## diamond cubic Si (Fd-3m), interstitial Ta, charge +2, spin 3/2, about Td symmetry, nucleus: Ta with 10 Si at 2.49 to 2.79 Å, part of the defect and with the most spin
r²SCAN on HSE06 geometries results
remark: transition-metal guests' couplings missed their lab check; sensitive to the k-mesh; the orbital term is left out, and may be large; the isotropic part lacks core polarization; in a test radical the isotropic part was over 25% off the all-electron value
tantalum-181 axial hyperfine constant (A∥ − a)/2: 0.00 MHz

## 4H-SiC, tantalum interstitial, 4H polytype, charge 0, spin 1/2, about C3v symmetry, nucleus: Ta with 6 C at 2.19 to 2.36 Å and 6 Si at 2.25 to 2.48 Å, part of the defect and with the most spin
r²SCAN on HSE06 geometries results
remark: transition-metal guests' couplings missed their lab check; the orbital term is left out, and may be large; the isotropic part lacks core polarization; in a test radical the isotropic part was over 25% off the all-electron value
tantalum-181 axial hyperfine constant (A∥ − a)/2: 26.0 MHz